First-principles data

r2SCAN meta-GGA gives a Zn atom (bonded to 3 O; 3.38 Å from the defect) at an O vacancy holding one H (charge -1; as H on metal; the missing O was bonded to 3 In; nearest metals In at 2.0 Å, In at 2.2 Å, In at 2.3 Å, Ga at 3.2 Å and Zn at 3.6 Å) in amorphous InGaZnO4 of low density (4.75 g/cm³) (remark: not checked against measurements; a learned potential made the glass; it may ionize in a larger cell; metals trap two of the electrons, and in HSE06 such forms are almost never as stable as charge +1; without the cell's charged background, about 0.2 eV higher per unit of positive charge; with the core hole its sign may differ) a Zn 1s binding energy shift in the initial-state approximation, relative to the Zn mean in the pristine film of 0.64 eV and a defect-induced initial-state shift in the Zn 1s binding energy of the same atom of 0.05 eV.